Simulation summary

Within rev-vdW-DF2, BuSH adsorbed on bare NiSi(010), in the setting Pnma, whose b is the shortest axis (undissociated, 0.89 molecules/nm²) (remark: may include a relaxation of the slab itself; the thin slab distorts; the surface is metastable, as it has a lower form; at best metastable, as a reacted form is lower in r2SCAN+rVV10) is found to have a shortest bond from adsorbate S to surface Ni of 2.28 Å.